{"formula": "dimolybdenum nitride (Mo2N)", "sg": "I41/amd, #141", "case": "randomly distributed Cl_N substitutional defects, 12.0 per 100 lattice sites, or 36% of the N sites", "xc": "DFT (PBEsol)", "remark": "the perfect host distorts too; even the perfect host changes shape in PBEsol, so it may not keep this structure; the lattice partly rebuilt itself on relaxing; a cell changed shape, which a film might not allow; not fully relaxed", "d_min(Cl–Cl) [Å]": 2.59, "minimum Cl–N nearest-neighbor distance [Å]": 2.51, "minimum Cl–Mo nearest-neighbor distance [Å]": 2.25, "d_min(N–N) [Å]": 2.63, "minimum N–Mo nearest-neighbor distance [Å]": 1.96, "d_min(Mo–Mo) [Å]": 2.26}